DFT results

[Ca(SO₄)(OH)(H₂O)₅]⁻(aq), pentagonal bipyramidal, singlet, ligand bound by 1 sulfuryl O; ligand, in any protonation state: sulfate
functional: B3LYP-D4/C-PCM with 12 explicit outer waters
⟨d(Ca–O_sulfuryl)⟩: 2.404 Å
mean Ca–O(hydroxo) distance: 2.328 Å
average Ca–Ow bond distance: 2.471 Å
number of solute–outer water hydrogen bonds with the solute as donor: 7
H-bond count with outer waters (solute as acceptor): 7